OFR2 gives ScZr4In5 (P4/mmm) an electronic density of states near the Fermi level (within about 0.4 eV) of 0.686 states/eV per atom.
r²SCAN predicts that In substituting for Au (12-fold site) in MgAu5Al (P4/mmm) (1 in 20) (remark: doubtful) has an electronic density of states near the Fermi level (within about 0.4 eV) of 0.254 states/eV per atom.
optPBE-vdW gives a neutral bismuth monovacancy in IrBiO4 (P-1, no. 2) (supercell size: 36 atoms) an electronic density of states near the Fermi level (within about 0.4 eV) of 0.640 states/eV per atom.
r2SCAN+SOC predicts that SrPd2Ga3 (P6/mmm, no. 191) has an electronic density of states near the Fermi level (within about 0.4 eV) of 0.453 states/eV per atom.
r²SCAN gives platinum-site iridium in PtNiAl3 (P3m1, no. 156) (1/6 substitution) an electronic density of states near the Fermi level (within about 0.4 eV) of 0.232 states/eV per atom.
GGA-PBEsol predicts that magnesium-site cadmium in MgYZn (P31m, no. 157) (1/9 substitution) has an electronic density of states near the Fermi level (within about 0.4 eV) of 0.723 states/eV per atom.
HSE predicts that phosphorus-site selenium (9-fold site) in YbRh6P4 (P3, no. 143) (1/12 substitution) has an electronic density of states near the Fermi level (within about 0.4 eV) of 0.382 states/eV per atom.
HISS gives vanadium-site antimony in VMoN2 (P-6m2, no. 187) (1/9 substitution) an electronic density of states near the Fermi level (within about 0.4 eV) of 0.322 states/eV per atom.
HISS gives Ti2O3 (Immm, no. 71) (remark: doubtful: it relaxed to a cell whose proportions differ from the given one's by over 8%) an electronic density of states near the Fermi level (within about 0.4 eV) of 0.003 states/eV per atom.
HSE12s gives neutral boron at an interstitial site in Hf2ZrAgN (P4/mmm, no. 123) (supercell size: 30 atoms) an electronic density of states near the Fermi level (within about 0.4 eV) of 0.354 states/eV per atom.
GGA-PBEsol predicts that neutral antisite strontium on the magnesium sublattice in SrMg2Ag2Sn2 (R-3m, no. 166) (supercell size: 28 atoms) has an electronic density of states near the Fermi level (within about 0.4 eV) of 0.281 states/eV per atom.
LDA predicts that a neutral Ag-on-Pd antisite in Pd2AgZn (Fm-3m) (32-atom cell) has an electronic density of states near the Fermi level (within about 0.4 eV) of 0.262 states/eV per atom.